Simulation summary

DFT (PBEsol) run on La₃Ni (1 0 0) (Pnma), film 3.5 angstroms in thickness finished: computed VBM–CBM gap = 0.0 eV
sX-LDA run on ordered In₀.₆Al₀.₄P₀.₆As₀.₄ (1 0 0) (Imm2), film 8.2 angstroms in thickness finished: computed VBM–CBM gap = 1.4 eV
HSE06 hybrid DFT run on LiCrGe₂O₆ (0 0 1) (C2/c), film 10.2 angstroms in thickness finished: computed VBM–CBM gap = 2.8 eV
TASK run on CdSiPAs (I2₁2₁2₁) finished: computed VBM–CBM gap = 2.0 eV